According to DFT (PBEsol), NbTaAu6S8 (P-4m2) has a formation energy per atom of -0.36 eV/atom.

At the vdW-DF2 level, Al4GaN2Sb3 (I-4m2) (remark: doubtful: it includes the strain energy of another functional's geometry) shows a formation energy per atom of -0.21 eV/atom.

According to r2SCAN meta-GGA, AlNa3P2 (Ibam) has a formation energy per atom of -0.66 eV/atom.

According to RPA@r2SCAN, KGeNO (Pmmn) has a formation energy per atom of -0.76 eV/atom.

According to DFT (PBEsol), Au3PS4 (Pmn21) (remark: doubtful: it relaxed to a cell whose proportions differ from the given one's by over 8%) has a formation energy per atom of -0.01 eV/atom.

According to r2SCAN meta-GGA, SnMnAg2Se4 (I-42m) has a formation energy per atom of -0.45 eV/atom.

According to PBEsol+D3, ZnMg3Cd2Te6 (P1) has a formation energy per atom of -0.51 eV/atom.

According to HSE06 hybrid DFT, Zn2SSe (P-4m2) has a formation energy per atom of -0.92 eV/atom.

According to RPA@r2SCAN, AgBS2 (C2/c) has a formation energy per atom of -0.40 eV/atom.

According to rSCAN, ScYNa2Te4 (P2/m) (remark: doubtful: it includes the strain energy of another functional's geometry) has a formation energy per atom of -1.48 eV/atom.

At the rVV10 level, SiGeBi2Se6 (P31m) shows a formation energy per atom of -0.35 eV/atom.

At the HSE06 hybrid DFT level, Ga2Li2STe3 (C2) (remark: doubtful: it includes the strain energy of another functional's geometry) shows a formation energy per atom of -0.83 eV/atom.

At the HSE06 hybrid DFT level, Ni9InSb2 (P-3m1) shows a formation energy per atom of -0.14 eV/atom.

According to DFT (PBEsol), YCaB2O6 (R-3) has a formation energy per atom of -2.78 eV/atom.

According to MS-B86bl, Ga4Pb3SrO10 (P1) (remark: doubtful: it includes the strain energy of another functional's geometry) has a formation energy per atom of -1.50 eV/atom.

According to PET-OMAD-S (machine-learned potential), BeNaAs (P-6m2) has a formation energy per atom of -0.36 eV/atom.

According to DFT-LDA, MgSr2Sb2 (Cmc21) (remark: doubtful: it includes the strain energy of another functional's geometry) has a formation energy per atom of -0.96 eV/atom.

At the PBEsol+SOC level, CdHg2SeTe2 (I-4m2) shows a formation energy per atom of -0.25 eV/atom.

At the OFR2 level, Ga2Ir2Y (I4/mmm) shows a formation energy per atom of -0.75 eV/atom.

According to HSE06 hybrid DFT, Mo3TiTa2 (P4/mmm) (remark: doubtful: it includes the strain energy of another functional's geometry) has a formation energy per atom of -0.10 eV/atom.

According to MACE-MPA-0+D3(BJ) (machine-learned potential), LaAcCs2S3O (Pm) has a formation energy per atom of -2.08 eV/atom.

According to r2SCAN meta-GGA, HfGe4SiN8 (R3m) has a formation energy per atom of -0.38 eV/atom.

At the WC level, Ca3SrO4 (Pm-3m) shows a formation energy per atom of -3.12 eV/atom.

According to DFT-LDA, Mg3BN3 (P4/mmm) has a formation energy per atom of -1.22 eV/atom.